DFT results

Q: What does hybrid DFT (HSE06) give for a (112̄0)-oriented Zn₂Cd₂S₃Se surface (R3m, no. 160) (6.0 Å thick)?
A: The ionization energy is 6.4 eV.

Task: estimate the hybrid DFT (HSE06) result for a (100)-oriented Ta₂CuO₆ surface (Imm2, no. 44) (8.5 Å thick).
Answer: ionization energy 8.0 eV

Task: estimate the DFT (r2SCAN) result for a (010)-oriented PdCsBr₃ surface (C2/m, no. 12) (21.4 Å thick).
Answer: ionization energy 6.4 eV

Task: estimate the rev-vdW-DF2 result for a sheet of 12H-CdI2 (P-3m1) (2 layers).
Answer: ionization energy 6.4 eV